First-principles data

When FeCu3 [P4/mmm] is calculated with LDA, the density of states within about 0.2 eV of the Fermi level is 0.635 states/eV per atom, the mean Fermi velocity is 4.279 10⁵ m/s, the spin polarisation near the Fermi level is -48.58 % and the largest spin moment on one atom is 2.432 μB.
We ran PBE+D3(BJ) on the (001) surface of SnGe3 [C2/m] (21.5 Å film, hydrogen-capped) (remark: doubtful) and found that its density of states within about 0.2 eV of the Fermi level is 0.039 states/eV per atom.
When a (010) slab of HfPtSi2 [Pmn21] (11.5 Å thick layer) is calculated with PBE, the density of states within about 0.2 eV of the Fermi level is 0.573 states/eV per atom.
When a (11-20) slab of Al2PAs [R-3m] (12.7 Å thick layer) is calculated with PBE, the density of states within about 0.2 eV of the Fermi level is 0.339 states/eV per atom.
When a (0001) slab of TaW3 [R-3m] (5.6 Å thick layer) is calculated with r2SCAN, the density of states within about 0.2 eV of the Fermi level is 0.886 states/eV per atom.
We ran PBEsol on a (001) film of WMo2 (about 13 Å thick ({110} on the underlying cubic axes), with Ru for the outermost Mo) and found that its density of states within about 0.2 eV of the Fermi level is 1.156 states/eV per atom.
We ran PBEsol on a (110) slab of nickel monosilicide [Pmmn] (6.6 Å thick layer) and found that its density of states within about 0.2 eV of the Fermi level is 0.313 states/eV per atom.
When a (10-10) slab of PtCdAl2 [P-3m1] (14.2 Å thick layer) is calculated with PBEsol, the density of states within about 0.2 eV of the Fermi level is 0.341 states/eV per atom.